Simulation summary

Sc2HfP2 (space group P4/mbm) by N12-SX => electronic density of states near the Fermi level (within about 0.4 eV) 0.508 states/eV per atom
W3Ag (space group Pm-3m) by OFR2 => electronic density of states near the Fermi level (within about 0.4 eV) 0.585 states/eV per atom
ScFeAl5 (space group P4/mmm), Os_Fe, site fraction 1/4 by HSE06 => electronic density of states near the Fermi level (within about 0.4 eV) 0.285 states/eV per atom
SrCo2Al9 (space group P6/mmm), Zn_Co, site fraction 1/4 by HSE06 => electronic density of states near the Fermi level (within about 0.4 eV) 0.233 states/eV per atom
Sr2Au7Zn (space group P-4m2) by optB88-vdW => electronic density of states near the Fermi level (within about 0.4 eV) 0.389 states/eV per atom
SnPt3Se8 (space group C2/m) by rVV10 (remark: doubtful: it relaxed to a cell whose proportions differ from the given one's by over 8%) => electronic density of states near the Fermi level (within about 0.4 eV) 0.240 states/eV per atom
MgLa4Cu (space group P4/mmm), Au_Mg, dopant: Au, 25% by PBEsol => electronic density of states near the Fermi level (within about 0.4 eV) 1.171 states/eV per atom
Y2SiS (space group I4_1/amd), Cl_S, dopant: Cl, 25% by N12-SX => electronic density of states near the Fermi level (within about 0.4 eV) 0.141 states/eV per atom
HfMoN (space group P4/nmm), C_N, site fraction 1/8 by HSE06 => electronic density of states near the Fermi level (within about 0.4 eV) 0.317 states/eV per atom
Ca2PdAu3In2 (space group P3m1), neutral Au vacancy (next to 3 Au, 4 Ca, 3 In and 1 Pd), 32-atom cell by rMS-RPBEl => electronic density of states near the Fermi level (within about 0.4 eV) 0.437 states/eV per atom
Sc2NiIn8 (space group P4/mmm), neutral B_i, 33-atom host supercell by r²SCAN+rVV10 => electronic density of states near the Fermi level (within about 0.4 eV) 0.371 states/eV per atom
BaIrRhB2 (space group I-4m2) by r²SCAN-L => electronic density of states near the Fermi level (within about 0.4 eV) 0.269 states/eV per atom
Mg2VO4 (space group Fd-3m), Ge substituting for Mg, 1 in 8 by r2SCAN => electronic density of states near the Fermi level (within about 0.4 eV) 0.214 states/eV per atom, spin polarisation near the Fermi level 99.98 %, net spin magnetisation per cell 6 μ_B, largest local spin magnetic moment μ_spin 1.531 μ_B
SnGe13 (space group P1) by HISS => electronic density of states near the Fermi level (within about 0.4 eV) 0.004 states/eV per atom
BaCuZnAl (space group R3m), neutral Zn-on-Cu antisite, 32-atom cell by optB88-vdW => electronic density of states near the Fermi level (within about 0.4 eV) 0.570 states/eV per atom
Ti5NbCN5 (space group P3m1), neutral C_i, 48-atom host supercell by GAM => electronic density of states near the Fermi level (within about 0.4 eV) 0.397 states/eV per atom
Zr6FeAs2 (space group P-62m), Sn substituting for As, 1 in 6 by MS1 => electronic density of states near the Fermi level (within about 0.4 eV) 0.916 states/eV per atom
Ta3MoAs4P4 (space group Cm) by HSEsol => electronic density of states near the Fermi level (within about 0.4 eV) 0.216 states/eV per atom
Bi4Se2S (space group R-3m), neutral B_i, 28-atom host supercell by vdW-DF2 => electronic density of states near the Fermi level (within about 0.4 eV) 0.287 states/eV per atom
ZnSn2 (space group Fm-3m) by vdW-DF-cx (remark: doubtful) => electronic density of states near the Fermi level (within about 0.4 eV) 0.314 states/eV per atom
Fe3Sn (space group P6_3/mmc), Ga_Fe, site fraction 1/18 by HSE06 => electronic density of states near the Fermi level (within about 0.4 eV) 0.318 states/eV per atom, spin polarisation near the Fermi level -34.59 %, net spin magnetisation per cell 47.63 μ_B, largest local spin magnetic moment μ_spin 2.991 μ_B
δ-Pd2Al3, Nb_Pd, site fraction 1/18 by rMS-RPBEl => electronic density of states near the Fermi level (within about 0.4 eV) 0.323 states/eV per atom
K2Mo3As3 (space group P-6m2), vanadium replacing molybdenum (site 2 of 2), site fraction 1/12 by r2SCAN => electronic density of states near the Fermi level (within about 0.4 eV) 0.464 states/eV per atom
Pd2SiGe5P4 (space group P1) by r²SCAN+D3(BJ)-ATM => electronic density of states near the Fermi level (within about 0.4 eV) 0.112 states/eV per atom